DFT results

Q: What does DFT-PBEsol give for C on O's site in a stack of amorphous Al2O3 between TiN(001) electrodes (2.1 Å from the electrode's outer plane at interface 1, at a site bonded to 3 Al + 1 Ti, 8.6×10¹³ per cm²) (remark: one site in one model)?
A: The number of Bader electrons that the electrode gains from the defect is -0.77 and the Bader charge of the C atom is -2.37 e.

Q: What does DFT-HSE06 give for interstitial N in a stack of amorphous HfO₂ between TiN(001) electrodes with 5.2 extra O per nm² (1.2 Å from the terminating plane of the electrode at interface 1, density per area 8.6×10¹³ cm⁻²) (remark: one site in one model; includes another atom's leaving its site)?
A: The number of Bader electrons that the electrode gains from the defect is -1.31 and the Bader charge of the N atom is -0.95 e.

Q: What does LAK give for an O vacancy in a stack of amorphous Al₂O₃ sandwiched between Mo(110) electrodes, with an excess of 6.2 O per nm² (N = 8.9×10¹³ cm⁻², 1.2 Å from the electrode's outermost plane at interface 2, site with 1 Al and 3 Mo bonds) (remark: one site in one model; unstable Bader basins)?
A: The number of Bader electrons that the electrode gains from the defect is 0.88.

Task: estimate the LAK result for H on O's site in a stack of monoclinic ZrO2(010) between TiN(001) electrodes with 5.5 more O per nm² (2.0 Å from the electrode's outer plane at interface 1, at a site bonded to 1 Ti + 2 Zr, 9.2×10¹³ per cm²) (remark: one site in one model; the defect moves or rebonds away from this site; includes another atom's leaving its site).
Answer: number of Bader electrons that the electrode gains from the defect 1.54 and Bader charge of the H atom 0.63 e

Task: estimate the DFT-r2SCAN result for Pt(111)/m-HfO₂(010)/Pt(111) stack with an interstitial O (1.9 Å from the terminating plane of the electrode at interface 2, density per area 9.4×10¹³ cm⁻²) (remark: one site in one model).
Answer: number of Bader electrons that the electrode gains from the defect -0.88, length of the O atom's shortest bond, to Pt 2.01 Å and Bader charge of the O atom -1.13 e

Task: estimate the DFT-PBEsol result for interstitial N in a stack of orthorhombic Hf0.5Zr0.5O2 between TiN(111) electrodes with 5.6 more O per nm² (1.4 Å from the terminating plane of the electrode at interface 2, density per area 6.3×10¹³ cm⁻²) (remark: one site in one model; the defect moves or rebonds away from this site).
Answer: number of Bader electrons that the electrode gains from the defect -0.88 and Bader charge of the N atom -1.64 e

Q: What does LAK give for an O vacancy in a stack of amorphous Ta₂O₅ sandwiched between TiN(001) electrodes (amorphous Ta₂O₅ region, 5.1 Å away from the last atomic plane of the electrode at interface 1, bonded to 3×Ta, 8.6×10¹³ cm⁻²) (remark: one site in one model; another charge is nearly as low)?
A: The number of Bader electrons that the electrode gains from the defect is 0.40.

Task: estimate the DFT-r2SCAN result for F on O's site in a stack of amorphous SiO2 between TaN(001) electrodes with 4.0 more O per nm² (2.5 Å from the electrode's outer plane at interface 1, at a site bonded to 1 Si + 1 Ta, 8.0×10¹³ per cm²) (remark: one site in one model).
Answer: number of Bader electrons that the electrode gains from the defect 0.51, length of the F atom's shortest bond, to Si 1.62 Å and Bader charge of the F atom -0.88 e

Q: What does DFT-PBEsol give for V_O in TaN(001)/a-Al₂O₃/TaN(001) with 4.8×10¹⁴ cm⁻² extra O (N = 8.0×10¹³ cm⁻², 2.0 Å from the electrode's outermost plane at interface 2, site with 1 Al and 1 Ta bonds) (remark: one site in one model; only metastable here)?
A: The number of Bader electrons that the electrode gains from the defect is 0.64.

Task: estimate the LAK result for an O vacancy in an Mo(110)-electrode stack of (010) m-HfO₂ holding 5.6 more O per nm² (within the monoclinic HfO₂ layer, d = 4.4 Å from the electrode's outermost plane, interface 1, 4 Hf neighbours, 9.4×10¹³ cm^-2) (remark: one site in one model).
Answer: number of Bader electrons that the electrode gains from the defect 0.01

Task: estimate the LAK result for H on O's site in a stack of orthorhombic Hf0.5Zr0.5O2 between W(001) electrodes (1.9 Å from the electrode's outer plane at interface 1, at a site bonded to 2 Hf + 1 W, 7.5×10¹³ per cm²) (remark: one site in one model).
Answer: number of Bader electrons that the electrode gains from the defect 0.31 and Bader charge of the H atom -0.70 e

Task: estimate the LAK result for interstitial B in an Mo(110)-electroded amorphous SiO₂ stack with an areal O excess of 1.8 nm⁻² (1.7 Å from the terminating plane of the electrode at interface 1, density per area 8.9×10¹³ cm⁻²) (remark: one site in one model).
Answer: number of Bader electrons that the electrode gains from the defect 0.54 and Bader charge of the B atom 1.16 e

Task: estimate the DFT-r2SCAN result for interstitial F in a stack of amorphous HfO2 and amorphous SiO2 between TiN(001) electrodes with 1.7 more O per nm² (1.8 Å from the electrode's outer plane at interface 1 (with the amorphous HfO2), 8.6×10¹³ per cm²) (remark: one site in one model).
Answer: number of Bader electrons that the electrode gains from the defect -0.56, length of the F atom's shortest bond, to Ti 1.97 Å and Bader charge of the F atom -0.78 e

Q: What does DFT-r2SCAN give for the Cl_O substitutional defect in the TaC(001)/m-HfO₂(001)/TaC(001) heterostructure (N = 7.5×10¹³ cm⁻², 2.3 Å from the electrode's outermost plane at interface 1, site with 2 Hf and 1 Ta bonds) (remark: one site in one model)?
A: The number of Bader electrons that the electrode gains from the defect is 0.48, the length of the Cl atom's shortest bond, to Hf is 2.51 Å and the Bader charge of the Cl atom is -0.70 e.